Simulation summary

luzonite-type In0.25Ga0.75P | DFT-LDA (remark: doubtful: it includes the strain energy of another functional's geometry) | InP–GaP mixing energy (F-43m endmembers as reference) 22.00 meV/atom
In3GaP4 (P-43m) | LAK (remark: doubtful: it includes the strain energy of another functional's geometry) | InP–GaP mixing energy (F-43m endmembers as reference) 19.67 meV/atom